DFT results

SrRh4P3 in P4/mmm
functional: HSE06
remark: doubtful: it includes the strain energy of another functional's geometry
ΔH_f: -1.08 eV per atom

ordered RaBe2As1.5P0.5 in #38
functional: r2SCAN
ΔH_f: -0.74 eV per atom

Mo3S2Se4 in #164
functional: optB86b-vdW
ΔH_f: -0.57 eV per atom

RhAl5 in #123
functional: HSE06
remark: doubtful: it includes the strain energy of another functional's geometry
ΔH_f: -0.42 eV per atom